Computed values

r2SCAN+rVV10 with the gap of HSE06, with independent particles predicts that As2O2S (No. 1) has an optical constant k of the film at 193 nm of 1.20 and a film n at 193 nm of 2.24.

r2SCAN+U predicts that MgO2Ti (No. 12) has a B0 of 170 GPa.

r2SCAN+U predicts that calciotantite (CaO11Ta4) has a formation energy from the elements of -3.32 eV per atom.

r2SCAN+rVV10 predicts that Br6ErMgRb (No. 149) has a B0 of 11 GPa.

r2SCAN meta-GGA predicts that Se2Zr (No. 166) has an ε_elec from r2SCAN of 9.75.

r2SCAN+rVV10 gives the rock-salt PbPo (100) surface a surface energy γ of 0.33 J m-2.

r2SCAN meta-GGA gives Al12Be12Li5 (No. 217) a V/N of 12.5 Å3/atom.

r2SCAN meta-GGA predicts that Be3Ni2Si3Y3 (No. 44) (remark: the magnetic order is undecided) has a magnetic moment per atom of 0.05 μ_B/atom.